First-principles data

Within GGA-PBEsol, MgZnHf2O6 (space group R3) is found to have a cell volume per atom of 11.4 Å³/atom.
Within GGA-PBEsol, Hg2PH (space group R3m) is found to have a density ρ of 9.050 g/cm³, a mean NN distance of 2.134 angstrom, a cell length a of 4.162 angstrom, a lattice parameter c of 15.89 angstrom and a H-site bond length averaged over the 4 nearest neighbours of 2.269 angstrom.
Within MACE-MPA-0 (machine-learned potential), inverse spinel Cd2SnO4 (space group Imma) is found to have a formation enthalpy of -1.48 eV/atom.
Within SevenNet-0 (machine-learned potential), Si5C3Ge2 (space group I-4m2) ((001) biaxial strain, ε = +3%) (remark: doubtful: it relaxed to a cell whose proportions differ from the given one's by over 8%) is found to have an E(ε) − E(0) of 12.71 meV/atom and a mean in-plane stress σ∥ (positive = tensile) of 4.860 GPa.